{"formula": "cadmium cobalt oxide (Cd2Co3O8)", "sg": "C2/m", "xc": "r2SCAN", "heat of formation [eV per atom]": -1.19}
{"formula": "ordered Sn0.5Ge0.5O2", "sg": "I-4", "xc": "r²SCAN+rVV10", "heat of formation [eV per atom]": -1.60}
{"formula": "tantalum chromium carbide (Ta2Cr2C3)", "sg": "R-3m", "xc": "PBEsol", "heat of formation [eV per atom]": -0.38}
{"formula": "thallium manganese fluoride (Tl3Mn2F7)", "sg": "I4/mmm", "xc": "r2SCAN", "heat of formation [eV per atom]": -2.44}
{"formula": "vanadium gallium carbide (V3GaC)", "sg": "Cmcm", "xc": "r2SCAN", "heat of formation [eV per atom]": -0.49}
{"formula": "beta-pentalithium aluminate", "xc": "HSE06", "heat of formation [eV per atom]": -2.29}
{"formula": "niobium telluride (Nb2Te)", "sg": "C2/m", "xc": "r2SCAN", "heat of formation [eV per atom]": -0.33}
{"formula": "hafnium titanium nitride (Hf4TiN4)", "sg": "I4/m", "xc": "r2SCAN", "heat of formation [eV per atom]": -1.71}
{"formula": "magnesium cadmium telluride (MgCd2Te3)", "sg": "Cc", "xc": "HSEsol", "heat of formation [eV per atom]": -0.70}
{"formula": "Ge2O7Sr3", "sg": "I4/mmm", "xc": "HSE06", "heat of formation [eV per atom]": -2.40}
{"formula": "AuPS4", "sg": "P-1", "xc": "rev-vdW-DF2", "heat of formation [eV per atom]": -0.14}
{"formula": "intermetallic Zr2Pd2In", "sg": "P4/mbm", "xc": "r2SCAN", "heat of formation [eV per atom]": -0.72}
{"formula": "β-krypton difluoride", "observed": "KrF2 (solid): formation enthalpy = 20 kJ/mol, or 0.0691 eV/atom (298 K)", "xc": "r²SCAN+D4", "heat of formation [eV per atom]": -0.10}
{"formula": "titanium tin nitride (Ti2SnN)", "sg": "P63/mmc", "xc": "r2SCAN", "heat of formation [eV per atom]": -1.16}
{"formula": "strontium yttrium silver sulfide (Sr2YAg5S6)", "sg": "C2/m", "xc": "r2SCAN", "heat of formation [eV per atom]": -1.22}
{"formula": "cubic pyrochlore scandium pyrogermanate", "xc": "r²SCAN+rVV10", "heat of formation [eV per atom]": -2.85}
{"formula": "SbF3", "sg": "Ama2", "observed": "formation enthalpy = -915.5 kJ/mol (orthorhombic, 298 K)", "xc": "optB86b-vdW", "heat of formation [eV per atom]": -2.40}
{"formula": "intermetallic Mg6RhAg5", "sg": "Immm", "xc": "r2SCAN", "heat of formation [eV per atom]": -0.26}
{"formula": "praseodymium molybdenum nitride (Pr3Mo2N6)", "sg": "I4/mmm", "xc": "r2SCAN", "heat of formation [eV per atom]": -1.17}
{"formula": "calcium magnesium arsenide (CaMg2As2)", "sg": "P-3m1", "xc": "r2SCAN", "heat of formation [eV per atom]": -1.14}
{"formula": "C2Hf3Si", "sg": "P63/mmc", "xc": "r2SCAN", "heat of formation [eV per atom]": -0.96}
{"formula": "FGaO", "sg": "P41212", "xc": "r2SCAN", "heat of formation [eV per atom]": -2.44}
{"formula": "scandium telluride (Sc5Te8)", "sg": "C2/m", "xc": "r²SCAN+rVV10", "heat of formation [eV per atom]": -1.36}
{"formula": "platinum indium telluride (Pt2InTe3)", "sg": "P-3m1", "xc": "r2SCAN", "heat of formation [eV per atom]": -0.50}